{"formula": "MnP-type PtSi(010) with one adsorbed N atom per cell", "case": "134 Å² surface cell", "xc": "r²SCAN", "remark": "not checked against measurements", "share of surface-reflected electrons that conserve k∥": 0.53, "probability of electron reflection into another band": 0.41}
{"formula": "gas-phase dissociative electron attachment e⁻ + SiCpMe2 → SiMe2 + Cp⁻", "xc": "CCSD(T)//ωB97X-D3(BJ)", "remark": "not checked against measurements", "0 K thermochemical threshold energy [eV]": 0.21}
{"formula": "nitrogen incorporated in place of oxygen in an amorphous In-Ga-O network (In-to-Ga ratio of 1 to 1)", "case": "In–O bond distances of 2.05, 2.06 and 2.09 Å at this oxygen site before the defect is introduced", "xc": "HISS", "remark": "a learned potential made the glass; not checked against measurements, and a related check on crystals missed; a single hole may be bound too weakly; one site in one model", "(+/0) defect level below the bottom of the conduction band [eV]": 0.98, "(0/−) defect level below the bottom of the conduction band [eV]": 0.62, "(+/0) defect level above the top of the valence band [eV]": 2.52, "(0/−) defect level above the top of the valence band [eV]": 2.88}
{"formula": "amorphous indium gallium zinc oxide with an atomic ratio of In:Ga:Zn = 1:1:4", "case": "O atom (bonded to 2 Ga and 2 Zn; to 2 Ga and 1 Zn without the defect; 2.93 Å from the defect) at an O vacancy (charge 0; the missing O was bonded to 1 In, 1 Ga and 1 Zn; nearest metals Ga at 1.4 Å, Zn at 1.5 Å, In at 2.8 Å, Ga at 3.3 Å and Zn at 3.5 Å)", "xc": "r²SCAN", "remark": "not checked against measurements; a learned potential made the glass; with the core hole its sign may differ", "initial-state O 1s core-level shift (CLS) from the mean O binding energy in the defect-free film [eV]": 0.08, "initial-state ΔBE(O 1s) vs. the same atom without the defect [eV]": -0.10}
{"formula": "Σ3 (112) symmetric tilt grain boundary about the [1-10] axis in CsCl-type NiAl, with Co substituting for Al", "case": "with 4.98 solute atoms per square nanometre", "xc": "r2SCAN + Landauer transport", "remark": "this method missed its lab check on pure metals' clean boundaries; the solute changed the boundary's structure; the functionals differ widely on the added resistance; what a magnetic solute adds depends strongly on the functional; the functionals differ on the solute's moment; may not be converged", "excess specific resistance relative to the clean boundary [fΩ m²]": 0.197, "area-normalized resistance [fΩ m²]": 0.487, "mean electron reflection probability [%]": 33.8, "area-normalized Landauer conductance [×10¹⁵ S/m²]": 0.6931}
{"formula": "a free-standing (011) film of 8 cation layers cut from monoclinic (P21/c) HfO2", "case": "with 3 HCl taken up on each face per 37 Å² cell", "xc": "one-shot HSE06 on r2SCAN+rVV10 orbitals and geometries", "remark": "this method missed its lab check; some molecules are loosely bound and turn easily; sensitive to the arrangement of H; the k-mesh can miss a band edge", "ionisation potential from the bulk valence band maximum averaged over the two faces [eV]": 9.51}
{"formula": "a-Ga2O3", "case": "Ga atom (bonded to 5 O; 3.68 Å from the defect) at an O vacancy holding two H (charge +2; as one H on metal and a hydroxyl; the missing O was bonded to 3 Ga; nearest metals Ga at 1.8 Å, Ga at 1.8 Å, Ga at 2.6 Å, Ga at 3.1 Å and Ga at 3.5 Å)", "xc": "LAK on r2SCAN geometries", "remark": "such values missed their lab check; a learned potential made the glass", "nuclear quadrupole coupling constant C_Q of ⁷¹Ga [MHz]": -17.3}
{"formula": "freestanding Hf0.5Zr0.5O2 membrane with (111) faces and 5 cation layers, derived from the polar oIII polymorph (Pca2_1)", "case": "c is the polar axis, cation planes alternate between Hf and Zr, in-plane strain +3% (biaxial), nothing adsorbed", "xc": "r2SCAN+rVV10", "remark": "not checked against measurements", "normalised mid-film polar displacement δ/δ_bulk along the bulk displacement direction [%]": 72, "absolute in-plane polar displacement of the cations with respect to the anions at mid-film [Å]": 0.177, "polar displacement Δz (cation minus anion) in the central layers of the slab, toward the positive surface [Å]": 0.041}
{"formula": "H-loss channel forming AlBr⁻ in DEA to gaseous AlHBr", "xc": "CCSD(T)//ωB97X-D3(BJ)", "remark": "not checked against measurements", "0 K thermochemical threshold energy [eV]": 1.22}
{"formula": "amorphous InGaZnO4 of low density (5.24 g/cm³)", "case": "Ga atom (neighbours O at 1.84, 1.84, 1.90 and 1.92 Å; nearest metal Zn at 3.02 Å; 4.48 Å from the defect) at an O vacancy (charge +1; the missing O was bonded to 1 In and 3 Zn; nearest metals In at 1.9 Å, Zn at 2.3 Å, Zn at 2.3 Å, Zn at 2.5 Å and Ga at 3.8 Å)", "xc": "r²SCAN", "remark": "not checked against measurements; a learned potential made the glass; this method's Ga and In couplings were 30 to 70% too small in two measured radicals; the isotropic part lacks core polarization; this form is never the stable one in HSE06", "A_iso(⁶⁹Ga) [MHz]": 121, "⁶⁹Ga principal hyperfine coupling (smallest in magnitude) [MHz]": 117, "principal ⁶⁹Ga HFCC (middle in magnitude) [MHz]": 117, "⁶⁹Ga hyperfine tensor eigenvalue of greatest magnitude [MHz]": 128}
{"formula": "the reaction RuO(acac)* → RuO* + acac* on Ru(0001)", "case": "acac: acetylacetonate", "xc": "RPBE//rev-vdW-DF2", "remark": "this method puts whole depositions too far uphill", "surface reaction energy ΔE, each adsorbate in its own cell [eV]": -0.07}
{"formula": "the fourth transition state in the aqueous cleavage of the Si-O bond of Si(OSi(OH)3)(OH)2-OSi(OH)3 (a cluster model of SiO2) by HF with H3O⁺", "case": "3 further explicit waters, etchant at 1 mol/L, its parts already together, associative path; at this point: Si-O breaks", "xc": "ωB97M-V/SMD//B3LYP-D4", "WBI(Si–O_leaving)": 0.20, "intrinsic atomic orbital partial charge on the central silicon atom [e]": 1.98, "charge of the departing O atom in the intrinsic atomic orbital basis [e]": -0.87}
{"formula": "vanadium interstitial in amorphous TiN", "case": "optimized from starting points in the largest free-volume pockets, avg. over sites", "xc": "r²SCAN", "remark": "not checked against measurements; a learned potential made the glass", "insertion energy relative to bulk V [eV]": -0.25}
{"formula": "gas-phase reaction BH2(SiH3) → BH + SiH4", "xc": "ωB97M-V//PBE0-D3(BJ)", "remark": "not checked against measurements", "reaction enthalpy ΔHr at T = 298 K [kJ/mol]": 320.3, "Gibbs free energy of reaction at 298 K and 1 bar [kJ/mol]": 289, "Gibbs free energy of reaction at 500 K and 1 bar [kJ/mol]": 267, "Gibbs free energy of reaction at 700 K and 1 bar [kJ/mol]": 246}
{"formula": "dissociation of CF3SO3H⁺ into CF3SO2 and OH⁺ in the gas phase", "case": "parent molecule: trifluoromethanesulfonic acid", "xc": "ωB97M-V//ωB97X-D3(BJ)", "remark": "not checked against measurements", "energy of dissociation at 0 K [eV]": 5.26}
{"formula": "gaseous MoF(OH)", "case": "name: fluoro(hydroxo)molybdenum", "xc": "ωB97M-V//ωB97X-D3(BJ)", "remark": "not checked against measurements; a ground state's spin is unsure", "adiabatic electron affinity [eV]": 0.87, "vertical electron detachment energy of the anion [eV]": 1.49}